Computed values

At the r2SCAN level, an O atom (bonded to 2 In and 1 Zn; to 2 In and 2 Zn without the defect; 3.37 Å from the defect) at an O vacancy (charge 0; the missing O was bonded to 2 In and 2 Zn; nearest metals Zn at 1.5 Å, In at 1.9 Å, In at 2.3 Å, Zn at 2.3 Å and Zn at 3.5 Å) in amorphous InGaZnO_x (In/Ga/Zn molar ratio 3/1/1) (remark: such values missed their lab check; a learned potential made the glass; it may ionize in a larger cell; the sign means little, as η is near 1) shows a ¹⁷O quadrupolar coupling constant C_Q of -3.29 MHz and a quadrupolar asymmetry parameter ηQ of 0.91.